First-principles data

formula	symmetry	case	theory	remark	lowest stable charge state q [e]
zircon-type hafnium silicate	-	point defect N_O	DD-RSH-CAM	a further charge may be stable; this method missed its lab check	-1
alpha-germanium selenide	-	point defect Ta_Ge	DD-RSH-CAM	a further charge may be stable	-1
tetragonal zirconium silicate	I41/amd	point defect Mn_Si	HSE06	this method missed its lab check	-2
Ga3AlP4	P-43m	Cr on Al's site, an ordered alloy	r²SCAN with HSE06 band edges	a charge may not be stable; this method missed its lab check	-2
Ge4Se3S	P-1	Sn on Se's site, an ordered alloy, on the 2i site with 3 Ge neighbours at a mean 2.57 Å	HSE06	a further charge may be stable; a lower state may be missing	-2
alpha-quartz silica	P3221	point defect Sc_Si	DD-RSH-CAM	this method missed its lab check	-1
CuAu-ordered Ga0.5Al0.5As	-	point defect Nb_Ga, chemically ordered alloy	r²SCAN with HSE06 band edges	-	0.00
hexagonal boron nitride	-	point defect P_i	DD-RSH-CAM	a lower state may be missing; a further charge may be stable; this method missed its lab check	-3
normal spinel magnesium aluminate	-	point defect Ru_i	r²SCAN with HSE06 band edges	a lower state may be missing	-2
B-Ta2O5	C2/c	B on O's site, on the 8f site with 2 Ta neighbours at a mean 1.92 Å	r²SCAN with HSE06 band edges	a charge may not be stable; a further charge may be stable	-3
monoclinic arsenic triselenide	P21/c	point defect Cd_As, 4e Wyckoff site, 3 Se neighbours, mean distance 2.42 Å	HSE06	not checked against measurements	-1
tetragonal ordered Ga0.5Al0.5Sb	P-4m2	point defect Pd_Ga, chemically ordered alloy	HSE06	a charge may not be stable; a further charge may be stable	-2
orthorhombic lead zirconate	-	point defect Mn_i	r²SCAN with HSE06 band edges	a lower state may be missing; a charge may not be stable; a further charge may be stable	-5